DFT results

InGaAlN3 (space group Cm) by GGA-PBEsol → formation energy -0.65 eV/atom
MgHg2Se3 (space group Immm) by PET-OMAD-S (machine-learned potential) → formation energy -0.45 eV/atom
B33 CuZr by GGA-PBE (remark: doubtful: it includes the strain energy of another functional's geometry) → formation energy -0.12 eV/atom
SnZn3O4 (space group P4/mmm) by GGA-PBEsol → formation energy -1.08 eV/atom
ordered AlSe0.75S0.25 (space group P3m1) by DFT-LDA (remark: doubtful: it includes the strain energy of another functional's geometry) → formation energy -0.78 eV/atom
Ti3VC2N2 (space group Cm) by PW91 → formation energy -1.36 eV/atom
ordered Hf0.2Ti0.8N (space group I4/m) by r2SCAN meta-GGA → formation energy -1.97 eV/atom
BaSrMg4Bi4 (space group P-3m1) by PET-MAD-S 1.6 (machine-learned potential) → formation energy -0.79 eV/atom
GeFe2O4 (space group I-42m) by AM05 (remark: not the ground state; doubtful: it relaxed to a cell whose proportions differ from the given one's by over 8%) → formation energy -1.03 eV/atom
MnRhGe (space group P-62m) by DFT-LDA (remark: doubtful: it includes the strain energy of another functional's geometry) → formation energy -0.19 eV/atom
In2Ga3AlP6 (space group P3m1) by PBE+D3(BJ) → formation energy -0.32 eV/atom
TlAlTe2 (space group I4/mcm) by r2SCAN meta-GGA → formation energy -0.57 eV/atom
wurtzite Si0.5Ge0.5 (space group P63mc) by LAK (remark: doubtful: it includes the strain energy of another functional's geometry) → formation energy 0.07 eV/atom
NaBiS2 (sodium bismuth disulfide) (space group I41/amd) by r2SCAN meta-GGA (remark: doubtful: it includes the strain energy of another functional's geometry) → formation energy -0.87 eV/atom
AgHg2InSe4 (space group Cm) by WC (remark: doubtful: it includes the strain energy of another functional's geometry) → formation energy -0.29 eV/atom
Ba2LaAg5S6 (space group C2/m) by GGA-PBE (remark: doubtful: it includes the strain energy of another functional's geometry) → formation energy -1.05 eV/atom